Simulation summary

IrTeBr in P3m1, trigonal; RPA@r2SCAN; energy of formation: -0.35 eV/atom
Hf₂RuPdP₂ in I4̄2d, tetragonal; HSE06; computed band gap: 1.43 eV
zinc-blende GaN in F-43m, -2.4% uniaxial strain along [110], other dimensions held; GFN1-xTB (tight binding); energy relative to the unstrained cell: 4.327 meV/atom; uniaxial stress, positive in tension: -4.556 GPa
CaSnC₂O₆ in R3̄, rhombohedral; r2SCAN; volume: 13.2 Å³/atom